DFT results

Compound, Case, Theory, Remark, Net s spin on the atom (in its PAW sphere) [electrons], Net p spin on the atom (in its PAW sphere) [electrons], Net d spin on the atom (in its PAW sphere) [electrons]
amorphous InGaZnO4, "Ga atom (neighbours O at 1.80, 1.87, 1.87 and 1.89 Å; nearest metal Ga at 3.12 Å; 3.16 Å from the defect) at interstitial H (charge 0; as H on metal; nearest metals Zn at 1.9 Å, In at 2.7 Å, Ga at 2.9 Å, Ga at 3.2 Å and In at 3.2 Å)", HSE06 on r2SCAN geometries, a learned potential made the glass; the structure isn't a minimum in HSE06; this form is never the stable one in HSE06, -0.001, -0.001, 0.000